According to HSE06@PBE, K1 La1 O6 Sn2 (P4/mmm) has a calculated minimum vertical band gap of 3.707 eV. At the r2SCAN level, Ni1 O6 Pb2 W1 (Fm-3m) shows a theoretical density of 9.966 g/cm3, an average nearest-neighbour interatomic distance of 2.115 Å, a lattice parameter a of 7.947 Å and a mean distance between the lead site and the 12 closest atoms of 2.810 Å. Measurements on it find a = 7.977 Å (cubic form). According to GFN1-xTB (tight binding), Ge1 Si5 (P3m1) (+1% strain applied along the [0001] axis) has an average volume per atom of 22 Å³ per atom. According to PBE, Ti2HfCN2 (I4/mmm) (remark: doubtful: it includes the strain energy of another functional's geometry) has an E_form of -1.6 eV/atom. At the PBE level, Ge1 Ni1 Pt3 Si3 (Pm) (+2.25% [001]/[010] shear strain) shows a density of electronic states g(E) within roughly 0.2 eV on either side of the Fermi level of 0.281 states/eV per atom. At the PET-OMat-S (machine-learned potential) level, Ba1 O6 Sr1 W2 (Fm-3m) shows a GH of 59.39 GPa, a Young's modulus (Voigt–Reuss–Hill average) of 157.5 GPa, an elastic constant C11 of 249.6 GPa, an elastic constant C12 of 101.1 GPa, an elastic constant C44 of 51.12 GPa and a Poisson's ratio (Voigt–Reuss–Hill average) of 0.326. At the LAK level, Si4 Ti3 Zr1 (Pm) shows a density of electronic states g(E) within roughly 0.2 eV on either side of the Fermi level of 0.253 states/eV per atom. According to r2SCAN, O6 Pb1 Sr1 Zr2 (Pmm2) (remark: doubtful) has a reciprocal of the direction-averaged inverse hole effective mass of 1.900 mₑ.